First-principles data

Calculations on an O vacancy near the SiO2/GaN interface, polar faces of GaN (1.8 Å into the amorphous SiO2 from interface 2, the N face, (000-1), of GaN against SiO2, at a site bonded to 1 Ga + 1 Si) with HSE06 (remark: one site in one model; the defect moves or rebonds away from this site) yield a net spin moment (charge state +2) of 0.00 μB and a shortest distance across the vacancy, Si-Ga (charge state +2) of 3.04 Å.
Calculations on a Ge dangling bond bonded to two Si atoms and one Ge atom near the interface between SiO2 and fully relaxed Si0.75Ge0.25(001) (located in Si0.75Ge0.25, interface 1 at a distance of 0.9 Å) with HSE06 (remark: one site in one model) yield a net spin moment (charge state +1) of 0.00 μB, a length of the Ge atom's shortest bond, to Si (charge state +1) of 2.394 Å and an intrinsic atomic orbital (IAO) charge of the Ge atom (charge state +1) of 0.19 e.
With HSE06, we obtain for an O vacancy near the interface of SiO2 on 4H-SiC(11-20) (3.0 Å into the amorphous SiO2 from interface 2, at a site bonded to 2 Si) (remark: one site in one model) a net spin moment (charge state 0) of 0.00 μB and a shortest distance across the vacancy, Si-Si (charge state 0) of 2.52 Å.
Calculations on interstitial H near the interface in model 2 of a-SiO2 on a-InGaZnO4 (3.5 Å inside a-InGaZnO4 from interface 2, coordinated by 1 O (q = +1) or by 1 Ga and 1 In (q = -1)) with HSE06 (remark: one site in one model; a charge may be bound only by the small cell) yield a net spin moment (charge state 0) of 1 μB, a length of the H atom's shortest bond, to Ga (charge state 0) of 1.692 Å, an intrinsic atomic orbital (IAO) charge of the H atom (charge state 0) of -0.21 e and a largest Hirshfeld spin of one atom, on O (charge state 0) of 0.64 μB.